DFT results

DFT-PBEsol predicts that the (11-20) face of trigonal ordered Rb0.5K1.5NaAs (P3m1) (13.3 Å slab) has an E_vac − E_VBM of 2.79 eV.
OFR2 gives the (11-20) face of trigonal ordered K0.5Na0.5CdSb (P-3m1) (9.6 Å slab) an E_vac − E_VBM of 3.78 eV.